Calculated properties

* WC (space group P-6m2), interstitial Ar, another low site, Ar takes a site of C and pushes that atom out, Ar next to 6 W and 3 C, host C displaced off the lattice sites, 0.43 Å from the nearest ideal C site: r2SCAN (remark: not checked against measurements; the small cell strains the interstitial, raising its energy) ΔE without ZPE vs. the lowest-energy r2SCAN site (Ar next to 6 W and 9 C, host C off-lattice) 0.02 eV
* CoSi (space group #198), interstitial S (S_i), competing low-energy geometry with off-lattice host Co, S coordination: 3 Co + 2 Si, d(S–nearest ideal Co site) = 0.85 Å: r2SCAN+rVV10 on rescaled r2SCAN geometries (remark: not checked against measurements; the small cell strains the interstitial, raising its energy) ΔE without ZPE vs. the lowest-energy r2SCAN site (S next to 3 Co and 2 Si, host Si off-lattice) 0.15 eV
* ZrSi2 (space group Cmcm), interstitial P, another low site, P takes a site of Si and pushes that atom out, P next to 3 Si and 4 Zr, host Si displaced off the lattice sites, 0.36 Å from the nearest ideal Si site: r2SCAN (remark: not checked against measurements) energy above the r2SCAN most stable configuration, P neighboured by 3 Si and 4 Zr with host Si shifted from its lattice positions, ZPE not included 0.08 eV
* Mo2C (space group #60), interstitial F (F_i), other low-energy F position, 6 Mo + 5 C coordination, distance to nearest ideal Mo site 1.87 Å: PBEsol on rescaled r2SCAN geometries (remark: not checked against measurements) energy relative to the most stable r2SCAN site (F with 3 Mo and 1 C neighbors) excluding zero-point energy -0.09 eV
* Ni3Si (space group #221), interstitial I (I_i), another low site, I takes a site of Si and pushes that atom out, I next to 12 Ni, host Si/Ni displaced off the lattice sites, 0.02 Å from the nearest ideal Si site: r2SCAN (remark: not checked against measurements; the lowest interstitial has a host atom off its site, which may take a high barrier to reach; the whole cell distorts with the interstitial, so it may depend much on the cell's size; the small cell strains the interstitial, raising its energy) energy relative to the lowest-energy r2SCAN site, with I beside 12 Ni neighbors and host Ni/Si displaced from lattice sites, ZPE excluded 0.08 eV
* Nb2N (space group #162), interstitial F (F_i), other low-energy F position, 6 Nb + 8 N coordination, distance to nearest ideal Nb site 2.18 Å: PBEsol on rescaled r2SCAN geometries (remark: not checked against measurements) energy relative to the most stable r2SCAN site (F with 4 Nb and 3 N neighbors) excluding zero-point energy 0.45 eV
* TiC (space group #225), interstitial N (N_i), other low-energy position, N in place of a host C pushed off-site, N neighbors Ti ×6 and C ×1, N offset 0.17 Å from the nearest regular C lattice site: r2SCAN (remark: not checked against measurements; the lowest interstitial has a host atom off its site, which may take a high barrier to reach) energy relative to r2SCAN's most stable site (N next to 6 Ti, host C displaced off the lattice sites), without zero-point energy 0.17 eV
* VSi2 (space group #180), interstitial O (O_i), alternative low-energy configuration, O coordinated to 2 Si and 1 V, 1.39 Å from the closest Si site of the defect-free lattice: RPBE on rescaled r2SCAN geometries (remark: not checked against measurements) energy relative to the most stable r2SCAN site (O with 2 Si and 2 V neighbors) excluding zero-point energy 0.12 eV
* ZrC (space group #225), interstitial F (F_i), other low-energy position, F in place of a host C pushed off-site, F neighbors Zr ×6 and C ×1, F offset 0.21 Å from the nearest regular C lattice site: RPBE on rescaled r2SCAN geometries (remark: not checked against measurements) ΔE without ZPE vs. the lowest-energy r2SCAN site (F next to 6 Zr and 1 C, host C off-lattice) 0.24 eV
* HfC (space group Fm-3m), interstitial Cl, another low site, Cl takes a site of C and pushes that atom out, Cl next to 6 Hf and 6 C, host C displaced off the lattice sites, 0.04 Å from the nearest ideal C site: r2SCAN (remark: not checked against measurements) ΔE without ZPE vs. the lowest-energy r2SCAN site (Cl next to 6 Hf and 2 C, host C off-lattice) 0.12 eV